Simulation summary

| Compound | Space group | System | Method | Result |
|---|---|---|---|---|
| CoCu2Ni | R-3m, no. 166 | (11-20) face, 6.2 Å film | optB88-vdW | calculated band gap 0.00 eV |
| FeSbSe | P21/c, no. 14 | (100) face, 11.3 Å film | r²SCAN | mean distance to the nearest neighbour 2.366 Å; distance between the film's outermost nuclei 9.639 Å; shortest distance between two atoms 2.237 Å |
| D019 Ni3Sn | - | (10-10) face, 4.5 Å film | vdW-DF3-opt2 | work function 4.78 eV |
| KCaBiI6 | P312 | (11-20) surface, 15.8 Å film | HSE06 | mean distance to the nearest neighbour 3.080 Å; distance between the film's outermost nuclei 15.11 Å; shortest distance between two atoms 2.910 Å |